First-principles data

We ran LDA on a two-dimensional crystal of claudetite (As2O3) (P21/c) (2-layer) and found that its calculated smallest direct gap is 4.043 eV. In the lab, bulk As2O3 (monoclinic, P21/c) shows a band gap of 4.0 eV. We ran PBEsol on a (100)-oriented PtGeSe surface (Pca21) (6.0 Å thin film) and found that its ionization potential is 5.54 eV. We ran MACE-MPA-0 (machine-learned potential) on a (100)-oriented Y3Au2 surface (P4/mbm) (12.1 Å thin film) and found that its E_surf is 0.89 J m-2. When the neutral N_i defect in SrCu2As2 (I4/mmm) (25-atom supercell, elemental reference states) is calculated with PET-OMAD-S (machine-learned potential), the defect formation enthalpy ΔHf is 2.25 eV. We ran PBE on the neutral O_i defect in WO3 (P-421m) (periodic cell with 32 atoms) and found that its net spin magnetisation per cell is 2 μB and its highest spin moment of any atom is 1.743 μB. When the O_N defect in TaWCN (Pmm2) ((001) biaxial strain ε∥ = -2% (ordered-cell indexing), 12.5% O) is calculated with PBEsol, the N(E) within ~0.4 eV of EF is 0.087 states/eV per atom. When the neutral v_S defect in a sheet of MoS2 (supercell of 36 atoms at an in-plane biaxial strain of +1.2%) is calculated with non-SCC DFTB+LJ (tight binding), the calculated largest eigenvalue gap in the neighborhood of the Fermi level is 1.258 eV and the calculated occupied-unoccupied gap is 1.258 eV. When a film, in (110) orientation, of TiAl (approx. thickness: 10 Å, orientation: {100} (parent cubic basis)) is calculated with WC, the workfunction is 4.07 eV. We ran PBEsol on a (11-20)-oriented YAlO3 surface (R-3c) (10.5 Å thin film) and found that its electron affinity χ is 2.50 eV. When a two-dimensional crystal of MnBi2Te4 (R-3m) (2-layer) is calculated with PBE+D3(BJ), the electron affinity χ is 4.10 eV. When the (0001) surface of quartz (SiO2) (P3121) (5.5 Å thin film) is calculated with PBEsol, the mean NN distance is 1.586 Å, the geometric slab thickness excluding atomic radii is 4.516 Å and the smallest interatomic separation is 1.530 Å. When a two-dimensional crystal of VSnS2Se2 is calculated with PBE, the workfunction is 5.65 eV. When a (010)-oriented Zr2NiP surface (P21/m) (7.3 Å thin film) is calculated with PBE, the workfunction is 3.56 eV. When InScZnO4 (R3m) is calculated with PET-MAD-S 1.6 (machine-learned potential), the mean atomic volume is 12.6 Å³ per atom. When a (10-10)-oriented 1T-PtTe2 surface (14.0 Å thin film) is calculated with r2SCAN+SOC, the N(E) within ~0.2 eV of EF is 0.359 states/eV per atom. We ran PBEsol on NaCl-type InSb and found that its length of lattice vector a is 6.037 Å, its calculated density is 7.143 g/cm³, its mean NN distance is 3.018 Å and its mean interatomic distance between indium and its 6 nearest neighbouring atoms is 3.018 Å. In experiments on InSb (F-43m), the density is 5.77 g/cm³ (300 K). When a (010)-oriented LiBC5 surface (Amm2) (7.6 Å thin film) is calculated with PBEsol, the ionization potential is 5.30 eV. We ran vdW-DF-C09 on the Pb_In defect (site 1 of 2) in In2Al2AsSb3 (R3m) (1 out of 8) (remark: doubtful: it includes the strain energy of another functional's geometry) and found that its substitution energy E_sub is 1.06 eV. We ran r2SCAN on the N_O defect (3-fold site) in InCu7O4 (C2/m) (1 out of 8) and found that its length of lattice vector a is 6.562 Å, its b-axis lattice constant is 5.824 Å, its c is 8.843 Å, its mean dopant-site bond length (CN = 3) is 1.813 Å and its relative change in mean atomic volume is -1.786 %. When a (111)-oriented L12 Sc3In surface (7.7 Å thin film) is calculated with PBEsol, the workfunction is 3.81 eV. When CoTiF6 (Fm-3m) is calculated with optB88-vdW (remark: not the ground state), the N(E) within ~0.4 eV of EF is 0.490 states/eV per atom, the spin polarization ratio near the Fermi energy is -100 % and the highest spin moment of any atom is 2.702 μB. When a (001)-oriented BiS2 surface (C2/m) (4.4 Å thin film) is calculated with WC, the electron affinity χ is 3.98 eV. We ran LDA on Sn2SeS3 (P-3m1) and found that its effective mass of electrons is 0.38 m0. We ran vdW-DF on a (110)-oriented LiFe2ZnAs2 surface (Pmma) (5.8 Å thin film) (remark: doubtful) and found that its workfunction is 4.31 eV. We ran PBE+D3 on the Al_Ge defect (site 2 of 3) in SiGe5C6 (P31m) (20% Al substitution) and found that its calculated occupied-unoccupied gap is 0.000 eV. We ran r2SCAN+rVV10 on FeNbS4 (P-6m2) and found that its N(E) within ~0.4 eV of EF is 0.443 states/eV per atom, its spin polarization ratio near the Fermi energy is -17.05 % and its highest spin moment of any atom is 2.255 μB. When Rb2KCrF6 (Fm-3m) is calculated with HSE06, the highest spin moment of any atom is 2.856 μB. When the Sb_Ti defect in TiSe2O6 (P21/c) (1 out of 4) is calculated with PET-OMat-S (machine-learned potential), the substitution energy E_sub is 5.31 eV. When a two-dimensional crystal of TiHf2S6 is calculated with PBEsol, the length of lattice vector a is 3.529 Å, the b-axis lattice constant is 9.299 Å, the mean NN distance is 2.462 Å, the thickness between the outermost atoms is 2.940 Å and the mean interatomic distance between titanium and its 6 nearest neighbouring atoms is 2.432 Å. We ran LDA on a (010)-oriented TiVSi4 surface (Amm2) (3.4 Å thin film) and found that its workfunction is 4.76 eV. We ran SevenNet-0 (machine-learned potential) on AlMo (P2/m) and found that its enthalpy of formation is -0.21 eV per atom. When the neutral H_i defect in VTiCN (R3m) (periodic cell with 28 atoms) is calculated with PBEsol, the maximum displacement of a host atom from its unrelaxed position is 0.193 Å.